Calculated properties

| Formula | Symmetry | System | Theory | Result |
|---|---|---|---|---|
| spinel ZnSc₂S₄(100) slab | - | - | r2SCAN | ionization potential 6.2 eV |
| Ca2GaSnN | P21/m | - | HSE06 | formation energy from the elements -0.7 eV atom⁻¹ |
| ZrTaSb | Pnma | - | r2SCAN, from the optical spectrum | plasma frequency of the conduction electrons 2.95 eV |
| Cd₃TeSe₂ | Cc | - | r2SCAN+rVV10 | net magnetization 0.0 μ_B/atom |
| NbMo₃(331) slab | Fm-3m | - | r2SCAN+rVV10 | work function Φ 4.2 eV |
| Sr₂SiS₄ | P2₁/m | - | r2SCAN+rVV10 | shear modulus G 21 GPa; E 54 GPa |
| Ti₂BN(111) slab | Cmcm | - | r2SCAN | work function Φ 3.6 eV |
| CoPd3 | Pm-3m | (221) surface | r2SCAN | work function Φ 4.7 eV |